formula, symmetry, theory, alloy formation enthalpy from the R-3m parent compounds GeC and SnC [meV per atom]
ordered Sn0.5Ge0.5C, P21/m, PET-OMat-S (machine-learned potential), 38.73